Computed values

compound & case & functional & remark & impurity segregation energy at the most favourable site with respect to a substitutional lattice site in bulk WSi$_{2}$ (negative = exothermic) [eV] \\
\hline
Ti substituting for W at the (211) twin boundary in C11b WSi$_{2}$ & area per solute atom of 0.85 nm² & PBEsol & not checked against measurements & -0.33 \\